crystal; symmetry; system; method; remark; result
tetragonal ZrGeO4 (zirconium germanate); I4_1/amd, No. 141; -; r²SCAN; -; ΔEf -2.83 eV atom⁻¹
CSeTa2Te; -; 2D form, two monolayers in the same orientation, tellurium above carbon; LDA; doubtful; electron work function 5.21 eV
monoclinic BiBr2SbSr4; P2/m, No. 10; (1+1) SL; PET-OMat-S (machine-learned potential); -; mean atomic volume 38.4 Å3/atom
ZrTiGe2O8; I-4m2; 1 + 1 superlattice; PBEsol; -; harmonic mean of the directional hole effective masses 2.397 mₑ